DFT results

Ta6MnRu (space group I4/mmm) by r2SCAN meta-GGA => 450 nm reflectance 54 %, 550 nm reflectance 55 %, 633 nm reflectance 57 %, 650 nm reflectance 58 %